Calculated properties

the gas-phase reaction TaF5(NH3) → TaF5 + NH3 by PBE0-D3(BJ) -> Ta-N distance to the leaving ligand in the reactant 2.310 Å, total Wiberg-Mayer bond order to the leaving ligand 0.38, relaxed force constant of the bond that breaks 124 N/m, Bader charge on the leaving ligand in the reactant 0.14 e, electronic dissociation energy to unrelaxed fragments 168 kJ/mol